Calculated properties

Calculations on a free-standing (100) film of 8 cation layers cut from tetragonal (P42/nmc) Hf0.5Zr0.5O2 (indexed on a 3.6 × 3.6 × 5.2 Å cell, Hf and Zr in alternate planes, with 1 × (O replaced by 2 F) on each face per 37 Å² cell) with HSE06 on r2SCAN+rVV10 geometries (remark: not checked against measurements; the bare film is only metastable; it may have no barrier to the lower form; only metastable) yield a formation energy of the F-substituted slab from the clean slab and HF with loss of H2O, per O replaced by 2 F (negative if favourable) of -3.097 eV and an ionisation energy minus that of the adsorbate-free film (taken from the bulk valence band edge, mean of both sides) of 1.22 eV.
Calculations on a free-standing (011) film of 8 cation layers cut from polar orthorhombic (Pca21) HfO2 (polar axis c, with 1 × (3 O replaced by 2 N) on each face per 37 Å² cell) with HSE06 on r2SCAN+rVV10 geometries (remark: not checked against measurements; includes the effect of the field from its faces' net charge; the bare film is only metastable) yield a reaction energy per 3 O replaced by 2 N in the bare film, consuming NH3 and releasing H2O (negative if favorable) of 3.612 eV.
With LDA on r2SCAN+rVV10 geometries, we obtain for a substrate-free ZrO2 film 6 cation layers thick, cut parallel to the (110) plane of the tetragonal P42/nmc crystal (reference cell for hkl: 3.6 × 3.6 × 5.2 Å, adsorbate loading per face: 1 HCl per 26 Å²) (remark: not checked against measurements; the bare film is only metastable; it may have no barrier to the lower form; only metastable) a reaction energy per HCl taken up by the bare film (negative if exothermic) of -2.298 eV.